Computed values

We ran optB88-vdW//rev-vdW-DF2 on dissociation of adsorbed SiF3N(CH3)2 into SiF2N(CH3)2* and F* on Si-terminated TaSi2(10-12) (remark: the same calculation in rev-vdW-DF2 missed its lab check; DFT didn't follow the whole path) and found that its Ea from the adsorbed reactant is 0.62 eV and its Ea,app (from the gas-phase reactant) is -0.05 eV.